crystal; symmetry; system; theory; remark; electron affinity [eV]
NiPdK2H6 (11-20); P-3m1, No. 164; slab thickness = 5.6 Å; DFT-PBEsol; -; 1.92
Sc2Sb2STe5; -; nanosheet; DFT (r2SCAN); doubtful; 4.27
PdAg2O2 (110); C2/m, No. 12; slab thickness = 5.6 Å; DFT (r2SCAN); -; 5.33
SiBiTe3; -; nanosheet; MS0; -; 3.89
Li2NiO2; -; (0001) film, about 10 Å thick; AM05; -; 1.10
AgSbS2; Pnma; (100) surface, 15.4 Å film; DFT-PBEsol; -; 4.66
TlMnCl3; Pnma; (001) surface, 14.4 Å film; r²SCAN+rVV10; -; 3.32
Al2SrTe4 (101); P4/nbm, No. 125; slab thickness = 7.7 Å; DFT (r2SCAN); -; 3.42
Cs2GeF2Cl4 (100); I4/mmm, No. 139; slab thickness = 10.5 Å; DFT (LDA); -; 3.77
2H-CdI2; P-3m1; sheet, 3 layers; PBE0@PBE; -; 3.29
TaYSr2O6 (010); P2_1/c, No. 14; slab thickness = 5.9 Å; DFT (LDA); -; 1.56
BaBF5; Pmn21; (100) surface, 9.9 Å film; PBEsol+D3; -; 0.63
Cd4MgO5; -; (001) surface slab, ~9 Å thick; DFT (r2SCAN); -; 4.15
Ti2HfMg3N6 (010); C2/m, No. 12; slab thickness = 4.6 Å; DFT (r2SCAN); -; 3.87
Hf5S5Se3Te2; Cm, No. 8; nanosheet, 2-layer; r²SCAN+D3(BJ); -; 4.86
VCs3O2S2 (100); Imm2, No. 44; slab thickness = 16.3 Å; hybrid DFT (HSE06); -; 1.36
CuScSrTe3 (110); Cmcm, No. 63; slab thickness = 8.0 Å; GAM; -; 3.40
HgSnSe2; R3m, No. 160; nanosheet, 3-layer; hybrid DFT (HSE06); doubtful: the run may have ended in a false, metastable or unconverged electronic or spin state; 4.15
orthorhombic SnSrO3 (001); Pnma, No. 62; slab thickness = 11.4 Å; DFT (r2SCAN); -; 4.32
LaLi3As2 (10-10); P-3m1, No. 164; slab thickness = 11.2 Å; r²SCAN+D3(BJ); -; 3.43
AlInO3; -; (100) surface slab, around 10 Å in thickness, indices relative to the ordered structure's axes; hybrid DFT (HSE06); -; 4.43
FrLi2As; -; (010) film, about 14 Å thick (on the ordered crystal's own axes), with Ag for the outermost Li; hybrid DFT (HSE06); -; 2.18
Ba2RuO2Se2; C2/m; (010) surface, 10.0 Å film; HSE12s; -; 2.69
TiZr2S3Se3; Cm, No. 8; nanosheet, layer number N = 1; r²SCAN+rVV10+SOC; -; 5.47
B5As3Sb2 (100); C2, No. 5; slab thickness = 11.7 Å; DFT-PBEsol; -; 5.00
Cs2IrClBr5; I4mm; (100) surface, 3.7 Å film; hybrid DFT (HSE06); -; 5.45
PbKF2Br (100); Cmcm, No. 63; slab thickness = 11.9 Å; DFT-PBEsol; -; 2.29
NiK2O2; -; (110) surface slab, ~11 Å thick; DFT-PBEsol; -; 3.09
BiYSe (100); P4/nmm, No. 129; slab thickness = 8.4 Å; DFT (r2SCAN); -; 4.01
HgCaO2 (11-20); R-3m, No. 166; slab thickness = 3.6 Å; DFT (LDA); -; 2.38
Cs2PbZn2S4; C2/m; (010) surface, 4.0 Å film; HSE03+SOC; -; 2.14
MgMoO4; C2/c; sheet, 2 layers; rVV10; -; 5.20